Computed values

| crystal | symmetry | system | method | result |
|---|---|---|---|---|
| rhombohedral SrSnF6 | R-3 | neutral fluorine vacancy, 32-atom cell | DD-RSH-CAM | calculated HOMO-LUMO energy gap ΔEHL 5.658 eV; total spin moment per cell 1 μB |
| triclinic Cd7SnS2Se6 | P1 | neutral cadmium vacancy (site 5 of 7), 32-atom cell | HSE | calculated HOMO-LUMO energy gap ΔEHL 0.000 eV |
| monoclinic In5N2P3 | Cm | - | HSE | calculated HOMO-LUMO energy gap ΔEHL 0.000 eV |
| trigonal Na16SbSe15 | P3m1 | - | optB88-vdW | calculated HOMO-LUMO energy gap ΔEHL 0.000 eV |